First-principles data

1. reduced-density amorphous InGaZnO4 (ρ = 5.53 g cm⁻³), O atom (bonded to 1 In and 3 Zn; 3.09 Å from the defect) at an O vacancy holding two H (charge 0; as two H on metals; the missing O was bonded to 1 Ga and 2 Zn; nearest metals Zn at 1.7 Å, Ga at 2.2 Å, Zn at 2.6 Å, Zn at 3.3 Å and Ga at 3.7 Å): HSE06 on r²SCAN geometries (remark: such values missed their lab check; a learned potential made the glass; includes a lasting rearrangement of the glass) ¹⁷O quadrupolar coupling constant C_Q 2.15 MHz